Simulation summary

formula & space group & functional & energy of formation [eV per atom] \\
\hline
Ga$_4$Ca$_3$O$_9$ & #35 & r2SCAN & -2.6 \\